Q: What does RPBE give for GB diffusion of Si in fcc Rh, Σ9 (114)[1-10] symmetric tilt boundary (remark: the same calculation in r2SCAN missed its lab check)?
A: The migration barrier of the Si_Rh–V_Rh complex in the [1-10] direction is 0.98 eV, the migration barrier of the Si_Rh–V_Rh complex in the [22-1] direction is 1.13 eV, the migration energy of the Si interstitial or interstitialcy along [1-10] is 0.44 eV and the migration energy of the Si interstitial or interstitialcy along [22-1] is 1.81 eV.